Calculated properties

Task: estimate the DFT-LDA result for Ta2Nb2VN5 [Imm2] (at 6 GPa).
Answer: density of states within about 0.2 eV of the Fermi level 0.431 states/eV per atom

Q: What does PBE+D3(BJ) give for In4PAsSb2 [R3m] (biaxially strained by -1% in the (0001) plane) (remark: doubtful)?
A: The density of states within about 0.2 eV of the Fermi level is 0.051 states/eV per atom.